Simulation summary

At the DD-PBE0 on HSE06 geometries level, Ca on Ga's site next to S on N's site in wurtzite GaN (P63mc) (charge +1, spin 1/2, about Cs symmetry, nucleus: Ga with 4 N at 1.93 to 1.95 Å, 4.64 Å from the atom with the most spin, mean of 2 alike) (remark: the isotropic part lacks core polarization) shows an A_iso(⁶⁹Ga) of -7.01 MHz and an anisotropic part (A∥ − a_iso)/2 of the ⁶⁹Ga hyperfine interaction of 3.33 MHz.
At the HSE06 level, near-interfacial O_i defect in an a-Al₂O₃/a-In₃GaZn₂O₈ stack (2.7 Å into the amorphous In3GaZn2O8 from interface 1, bonded to 1 In + 1 O + 1 Zn at charge +1, bonded to 2 Ga + 1 In at charge -2) (remark: one site in one model; shallow levels aren't counted; the defect moves or rebonds away from this site; its depth differs with its charge) shows an equilibrium trap charge state with E_F at E_v of a-In₃GaZn₂O₈ of 1 e and a stable charge q with the Fermi energy at the amorphous In₃GaZn₂O₈ conduction-band edge of -2 e.
According to r2SCAN+rVV10, the reaction O-Zr(NEtMe)2(OH)* + H2O → O-Zr(NEtMe)(OH)2* + HNEtMe (co-reactant's ligand exchange; following O-H* + Zr(NEtMe)4 → O-Zr(NEtMe)3* + HNEtMe and then O-Zr(NEtMe)3* + H2O → O-Zr(NEtMe)2(OH)* + HNEtMe; the grafted Zr is bonded to one O and one OH of the surface) on SiO₂(101) (α-cristobalite, 4.9 single silanols/nm²) (slab area 1.63 nm² per cell) has a saddle-point distance R(Zr···O) of the bond formed in the reaction of 2.25 Å, a saddle-point distance R(H···O) of the bond formed in the reaction of 1.79 Å, a saddle-point distance R(H···N) of the bond formed in the reaction of 1.44 Å, an interatomic O-H distance at the TS for the shorter of two bonds that break of 0.99 Å, an interatomic O-H distance at the TS for the longer of two bonds that break of 1.13 Å and a TS bond length of the scissile Zr-N bond of 2.21 Å.
At the DD-PBE0 on HSE06 geometries level, a Be–Sc defect pair (Be_Al–Sc_Al) in w-AlN (charge 0, spin 1/2, about C1 symmetry, nucleus: Al with 4 N at 1.86 to 1.89 Å, 1.89 Å from the atom with the most spin) shows a ²⁷Al C_Q of 4.25 MHz and a local spin population from Voronoi analysis of -0.001 electrons.
According to rev-vdW-DF2, an ordered monolayer of the thiol C6HF5S (R-SH → RS* + ½ H2, R = pentafluorophenyl) on bare Ni(111) surface (3.85 × 10¹⁴ molecules/cm², 2 per cell) (remark: not checked against measurements; uncertain by about 0.2 μB) has a change in the ferromagnetic slab's spin magnetic moment on monolayer formation of -0.4 μB per molecule.
According to rev-vdW-DF2, the band of the antisymmetric Ru-C stretch of CH bonded to two C and Ru (4 modes per cell) at the reacting site after the step RuCp2 → C10H9Ru* + H* (RuCp2 dissociates at a C-H bond of a ring) on Ir(111), with a quarter layer of O in fcc hollows (2×2) (1.0 nm² cell) (remark: the product may have lower forms) has an average length of the stretching bonds of 2.200 Å.
According to r2SCAN, a Ga vacancy with 3 added H near the amorphous Al₂O₃/amorphous InGaZnO₄ interface (z = 2.2 Å into amorphous InGaZnO₄, with z = 0 at interface 1) (remark: one site in one model; includes a wider rearrangement of the stack; not checked against measurements) has a passivation energy gain relative to 3 free H atoms (positive = bound), for charge +3 both with and without the added atoms of 13.39 eV, a passivation energy gain relative to 3 free H atoms (positive = bound), for charge +2 both with and without the added atoms of 13.64 eV, a passivation energy gain relative to 3 free H atoms (positive = bound), for charge +1 both with and without the added atoms of 12.74 eV and an E_b relative to 3 free H atoms (positive if bound), E_F at the VBM of a-InGaZnO₄ of 13.42 eV.
According to HSE06, S on P's site next to a vacancy of Ga in zinc-blende GaP (F-43m) (in its lowest form at each charge) (remark: it may have changed its form; not checked against measurements) has an ε(-1/-2) − E_VBM at -2% (001) biaxial strain, lowest-energy orientation of 0.830 eV.
At the B3LYP-D4/C-PCM level, the third TS for oxidizing the Ga-P bond of the GaCl₂(H₂O)-PH₂ model of GaP with H₂O₂ in aqueous solution (3 further explicit waters, etchant at 1 mol/L, multistep oxidation; at this point: P-O forms, Ga-P breaks, O-O breaks and H transfer) shows a Ga–P distance to the leaving group of 2.896 Å and an imaginary frequency magnitude of 555 cm^-1.
According to PBEsol on HSE06 geometries, an O–H defect pair (O_P–Hᵢ) in zinc-blende InP (F4̄3m, #216) (charge +1, spin 1/2, about C3v symmetry, nucleus: P with 4 In at 2.54 to 2.56 Å, 3.98 Å from the atom with the most spin, mean of 3 alike) (remark: this charge is never the stable one) has a local spin population from Voronoi analysis of 0.053 electrons.
At the r2SCAN level, an O atom (bonded to 2 Ga and 1 Zn; to 2 Ga and 2 Zn without the defect; 1.65 Å from the defect) at an O vacancy (charge +2; the missing O was bonded to 2 Ga and 1 Zn; nearest metals Ga at 1.9 Å, Zn at 2.6 Å, Ga at 2.6 Å, Ga at 3.3 Å and Zn at 3.4 Å) in amorphous In-Ga-Zn oxide (In:Ga:Zn = 1:3:2) (remark: such values missed their lab check; a learned potential made the glass) shows an electric quadrupole coupling constant C_Q of the O-17 nucleus of 5.53 MHz and an EFG tensor asymmetry of 0.73.
At the HSE06 on r2SCAN geometries level, a Zn atom (bonded to 4 O; 3.56 Å from the defect) at an O vacancy (charge 0; the missing O was bonded to 2 In and 2 Zn; nearest metals Zn at 1.7 Å, In at 1.9 Å, In at 2.3 Å, Zn at 2.3 Å and Zn at 2.9 Å) in a-InZnO (In:Zn = 1:5) (remark: such values missed their lab check; a learned potential made the glass; it may ionize in a larger cell) shows a ⁶⁷Zn NQCC (C_Q) of 19.0 MHz.
According to r2SCAN+rVV10, a shorted capacitor of polar (Pca21) Hf0.5Zr0.5O2 (001) between Ti-ended TiN(111) electrodes (8 cation planes thick, ordered alloy, rock-salt TiN strained to fit the film, abrupt single-domain model, polarization counted from cubic fluorite, with Nb in place of all the outermost cations and 1/2 O added for each outermost cation at its top interface) (remark: not checked against measurements) has an average electron barrier of the two contacts, poled up minus poled down of 0.16 eV, an E_up − E_down per unit area of -0.46 J/m² and a bias V_TE on the top electrode for degenerate ±P states (linear approximation) of 0.47 V.
At the rev-vdW-DF2 level, BeCl₂ (solid) (framework solid, SG I41/acd, 16 f.u. per primitive cell) (remark: this method missed its lab check on differences between like compounds; melting and decomposition are ignored; this functional's sublimation energies depend on the pseudopotentials) shows a log₁₀(P_sat/Pa) at 25 °C of -8.7, a log₁₀(P_sat/Pa) at 250 °C of 1.1, a log₁₀(P_sat/Pa) at 300 °C of 2.3, a log₁₀(P_sat/Pa) at 350 °C of 3.2 and a T_subl at p_sat = 1 Torr of 567 K.
According to r2SCAN, a N–Y defect pair (N_O–Y_Hf) in HfZrO₄ (Pc, #7) (polar orthorhombic phase, Hf and Zr in alternate (001) planes, charge +2, at a 3-fold site of O, C1 symmetry, local vibrational mode: the only one) (remark: its lab check passed, but had no case like this) has a harmonic vibrational wavenumber of 939 cm^-1 and a ν̃_harm (¹⁴N → ¹⁵N at the defect's N) of 919 cm^-1.
According to HSE06-D3(BJ) on r2SCAN+rVV10 geometries, a parallel bilayer of CdI2-type ZnBr2 on HfSe2 midway between AbC AbC and AbC BcA stacking (anion positions in capital letters, lowest plane first, strained to remove the lattice mismatch) (remark: not checked against measurements) has an out-of-plane potential difference (top minus bottom, in vacuum) of 59.3 mV.
According to LAK on r2SCAN geometries, an O atom (bonded to 2 Ga and 2 Zn; 2.89 Å from the defect) at an O vacancy with one H 3.9 Å away (charge -1; as H on metal; the missing O was bonded to 2 Ga and 1 Zn; the metals nearest to the vacant site are Ga at 1.3 Å, Ga at 2.1 Å, In at 2.1 Å, Ga at 3.3 Å and Ga at 3.4 Å) in amorphous In-Ga-Zn oxide (In:Ga:Zn = 1:2:1) (remark: such values missed their lab check; a learned potential made the glass; metals trap two of the electrons, and in HSE06 such forms are almost never as stable as charge +1; the sign means little, as η is near 1) has an electric quadrupole coupling constant C_Q of the O-17 nucleus of 2.51 MHz.
At the rev-vdW-DF2 level, the bond-breaking step CH₃CH(CH₃)OH* → CH₃CH(CH₂)OH* + hydrogen adatom on ruthenium (0001) with a preadsorbed C₂H₅ density of 4.9 nm⁻² (cell cross-section 1.02 nm^2) (remark: this method missed its lab check on clean surfaces' barriers; the layer has a lower arrangement that the search missed; the search may have missed a lower arrangement of the layer) shows a reaction barrier measured from the adsorbed reactant of 0.89 eV and a transition-state destabilization relative to the clean surface, both energies referenced to the gas (positive = less stable) of 0.61 eV.
According to r2SCAN, an O atom (bonded to 2 In and 2 Zn; 2.71 Å from the defect) at an O vacancy holding one H (charge +1; as H on metal; the missing O was bonded to 4 Zn; nearest metals Zn at 1.9 Å, Zn at 1.9 Å, Zn at 2.0 Å, Zn at 2.5 Å and Zn at 3.5 Å) in amorphous In-Zn oxide (In:Zn = 1:2) (remark: such values missed their lab check; a learned potential made the glass) has an electric quadrupole coupling constant C_Q of the O-17 nucleus of 2.69 MHz and an EFG tensor asymmetry of 0.55.
At the optB88-vdW//rev-vdW-DF2 level, the reaction CuCl* → Cu* + Cl* on Al/Cu-terminated η2-CuAl(001) (axes b < c < a) (remark: this method puts whole depositions too far uphill) shows a ΔE_rxn (species adsorbed separately) of 0.14 eV.
According to RPBE, TaSi₂ (P6₂22, #180) (C40 phase, under uniaxial tensile stress along [21̄1̄0]) has a Cauchy stress at 15% tensile strain of 26.0 GPa, a Cauchy stress at 17.5% tensile strain of 26.6 GPa, a Cauchy stress at 20% tensile strain of 26.4 GPa and a Cauchy stress at 22.5% tensile strain of 25.7 GPa.
According to r2SCAN, an In atom (bonded to 5 O and 1 H; to 6 O without the defect; 1.95 Å from the defect) at an O vacancy holding two H (charge 0; as two H on metals; the missing O was bonded to 3 In and 1 Zn; nearest metals Zn at 2.3 Å, In at 2.3 Å, In at 2.4 Å, In at 2.5 Å and In at 3.0 Å) in non-crystalline In–Ga–Zn oxide with [In]:[Ga]:[Zn] = 1:3:6 (remark: such values missed their lab check, which had only other elements; a learned potential made the glass) has a ¹¹⁵In NQCC (C_Q) of 240 MHz and an EFG tensor asymmetry of 0.42.
According to r2SCAN+rVV10, Ruddlesden-Popper-type Sr₄Hf₃O₁₀ (P21/c phase, (001) film, biaxial strain of -2%) (remark: not checked against measurements; the Ruddlesden-Popper cell can't hold tilts that may lower it) has a Hf effective coordination number of 6, a greatest distance of any Hf atom from its ideal site of 0.07 Å and a greatest distance of any O atom from its ideal site of 0.47 Å.
According to r2SCAN, Pt₂Si (I4/mmm, #139) (under uniaxial tension along [001], all other stress components relaxed) (remark: past the first instability in r2SCAN) has a transverse strain perpendicular to the loading direction and to [100] at 47.5% tensile strain of -7.3 %.
According to HSE06 on r2SCAN geometries, an In atom (bonded to 6 O at 2.01 to 2.56 Å) in non-crystalline In–Ga–Zn oxide with [In]:[Ga]:[Zn] = 10:1:1 (quenched structure 7, no defects) (remark: such values missed their lab check, which had only other elements; a learned potential made the glass) has a ¹¹⁵In NQCC (C_Q) of -357 MHz.
At the r2SCAN ΔSCF level, an In atom (neighbours O at 2.09, 2.11, 2.25 and 2.35 Å; H at 1.73 Å; nearest metal In at 3.15 Å; 1.73 Å from the defect) at an O vacancy with one H 2.5 Å away (charge -1; as H on metal; the missing O was bonded to 3 In; the metals nearest to the vacant site are In at 1.6 Å, In at 1.9 Å, In at 2.2 Å, Ga at 3.2 Å and In at 3.5 Å) in a-InGaO (In:Ga = 1:1) (remark: not checked against measurements; a learned potential made the glass; metals trap two of the electrons, and in HSE06 such forms are almost never as stable as charge +1; without the cell's charged background, about 0.2 eV higher per unit of positive charge) shows an In 3d core-level shift (CLS) from the mean In binding energy in the pristine film of -0.29 eV.
According to HISS, Al on Si's site next to Si on N's site in beta-Si3N4 (P63/m) (on the N site with 3 Si neighbours at a mean 1.74 Å, net spin 1 μB at charge -1 and 0 μB at charge -2) (remark: one charge is never the lowest (negative U); the pair isn't bound at some charges; such values missed their lab check) has a vertical photoluminescence energy for electron capture at charge -1 of 1.43 eV, a vertical excitation energy from the defect level to the CBM, initial charge state -2 of 3.60 eV, a vertical emission energy for radiative capture of a hole by the defect in charge state -2 of 3.02 eV and a vertical hole photoionization energy of the defect in charge state -1 of 5.19 eV.
At the optB88-vdW//rev-vdW-DF2 level, SiH₃Cl_ad on the CoSi(100) facet terminated by both Co and Si and already bearing PF₃ at a surface density of 4.3 nm⁻² (cell cross-section 1.17 nm^2) (remark: a rough estimate, and no saddle; the path's top lies elsewhere) shows a barrier to passage of the molecule through the surface layer, measured from the gas phase of 0.29 eV.
At the transition-state theory on RPBE with PBEsol's prefactor level, an V monomer on V(110) (remark: the same calculation in r2SCAN+rVV10 missed its lab check on barriers; functionals disagree on its spin; the slab's magnetism may be an artefact) shows a k_hop per path along the easiest direction (T = 25 °C) of 4.6e+10 s⁻¹ and a k_hop per path along the easiest direction (T = 100 °C) of 1e+11 s⁻¹.
At the optB88-vdW//rev-vdW-DF2 level, Al(CH3CH(CH2)CH3)2(acac) adsorbed on Al-terminated NiAl(100) (acac: acetylacetonate) (remark: the same calculation in rev-vdW-DF2 missed its lab check) shows a binding energy to the surface (negative if bound) of -3.62 eV and a formation energy (reference phases: Al(s), CH₄(g), H₂O(g), H₂(g)) of 4.51 eV.
At the r2SCAN level, an O vacancy complexed with NH near the o-HfO₂(100)/a-SiO₂ heterointerface (orthorhombic HfO₂ side, distance to interface 1 = 0.3 Å) (remark: one site in one model; a metastable level in HSE06; the same calculation in HSE06 missed its lab check) shows an ε(+1/0) − E_VBM (orthorhombic HfO₂) of 0.47 eV.
According to PBEsol ΔSCF on r2SCAN+rVV10 geometries, a B atom (in B2H5; bonded to 4 H and B) of the adsorbed product of the step B2H6 → H* + B2H5* (B2H6 dissociates at its B-H bond) on clean Co(0001) surface (adsorbed at an areal density of 1.19/nm²) (remark: its lab check passed, but had no case like this; the product may have lower forms) has a B 1s core-level binding energy relative to E_F (calibrated against one experimental peak) of 188.72 eV.